crystal; space group; method; remark; E_form [eV atom⁻¹]
ordered Sn0.2Si0.1Ge0.7C; C2; MACE-MPA-0 (machine-learned potential); -; 0.4
Ca12N4As3P; Pm; rev-vdW-DF2; doubtful: it includes the strain energy of another functional's geometry; -1.2
Pb3CSe; P3m1; rVV10; doubtful: it includes the strain energy of another functional's geometry; 0.5
La2AgCuSe4; Pma2; GGA-PBEsol; -; -1.3